MgVO3 (magnesium vanadium oxide) in Cmcm, (010) face, film 10.1 angstroms in thickness by r²SCAN+rVV10 -> surface energy γ 0.98 J m-2
NiTaO4 (nickel tantalum oxide) in I41md, (110) face, film 11.6 angstroms in thickness by MACE-MPA-0 (machine-learned potential) -> surface energy γ 0.82 J m-2
TiVN (titanium vanadium nitride) in P3m1, (11-20) face, film 4.3 angstroms in thickness by PBEsol -> surface energy γ 2.98 J m-2
MgSc4AgZn2 in R-3m, (11-20) surface, 11.9 Å film by r2SCAN -> surface energy γ 1.32 J m-2
Ni-Cu-Sn compound NiCu2Sn4 in C2/m, (010) face, film 6.2 angstroms in thickness by r2SCAN -> surface energy γ 0.92 J m-2
CdAl4As4Se in R3m, (11-20) surface, 4.0 Å film by MACE-MPA-0 (machine-learned potential) -> surface energy γ 0.50 J m-2
Rh-Pd-Bi compound RhPdBi4 in P4/mmm, (101) face, film 7.7 angstroms in thickness by r²SCAN+SOC (remark: doubtful: it includes the strain energy of another functional's geometry) -> surface energy γ 0.43 J m-2
TlInF3 in C2/m, (010) surface, 4.4 Å film by HISS (remark: doubtful: it includes the strain energy of another functional's geometry) -> surface energy γ 0.21 J m-2